PBE+U run on ZnNi₂O₄ (space group I4₁/a, No. 88) finished: volume = 10 Å³ per atom